* InGaBAlAs4 [#6], on the lattice of InGaBAlP4: r2SCAN lowest optical phonon at the zone centre (negative if imaginary) 25.96 cm⁻¹
* Al2In5P4As3 [#160]: PET-OMAD-S+D3(BJ) (machine-learned potential) lowest optical phonon at the zone centre (negative if imaginary) 27.15 cm⁻¹
* baddeleyite (zirconium dioxide), at 15 GPa: PBEsol lowest optical phonon at the zone centre (negative if imaginary) 189.0 cm⁻¹, mean lattice thermal conductivity at 300 K 17.29 W/(m K), mean lattice thermal conductivity at 300 K with a single isotope of each element 17.55 W/(m K) [measured: ZrO2 (monoclinic, P21/c): thermal conductivity = 7.1 W/(m K) (ceramic, 298 K, undoped)]
* ordered K0.4Na0.6H [#12]: r2SCAN lowest optical phonon at the zone centre (negative if imaginary) 83.96 cm⁻¹, mean electronic relative permittivity 2.742, long-wavelength refractive index (mean over directions) 1.656
* ordered Mg0.4Hg0.6S0.8Se0.2 [#160]: HSE06 lowest optical phonon at the zone centre (negative if imaginary) 20.57 cm⁻¹
* ThOsH6 [R-3m], at 6 GPa: r2SCAN lowest optical phonon at the zone centre (negative if imaginary) 79.06 cm⁻¹, mean electronic relative permittivity 8.421, long-wavelength refractive index (mean over directions) 2.902, birefringence (extraordinary less ordinary index) 0.057
* MoRu2Si (molybdenum ruthenium silicide) [#123]: LDA lowest optical phonon at the zone centre (negative if imaginary) 143.8 cm⁻¹
* KHF2 (potassium hydrogen difluoride) [#166]: HSE06 lowest optical phonon at the zone centre (negative if imaginary) 129.2 cm⁻¹